Calculated properties

* GaN(1-100) with an overlayer of SiO2, mean line of the regular Si atoms inside the amorphous SiO2 in a stack: PBEsol on HSE06 geometries (remark: one small model of the interface; the frozen core made Si's shifts 12% too large in test molecules) standard deviation over atoms of the initial-state Si 2p shift 0.22 eV
* pseudomorphic Ge on Si(001), mean line of the regular Si atoms inside the Si in a stack: PBEsol on HSE06 geometries (remark: one small model of the interface; the frozen core made Si's shifts 12% too large in test molecules) standard deviation over atoms of the initial-state Si 2p shift 0.00 eV